{"compound": "Cl diffusion along the (101̄1)[12̄10] symmetric tilt grain boundary in hcp Ru", "method": "PBEsol", "remark": "the same calculation in r2SCAN missed its lab check", "energy of the substitutional Cl above the most stable state of Cl there [eV]": 0.00, "energy of the pair of substitutional Cl and a vacancy on Ru sites above the most stable state of Cl there [eV]": 0.86, "energy of the Cl interstitial or interstitialcy above the most stable state of Cl there [eV]": 1.63}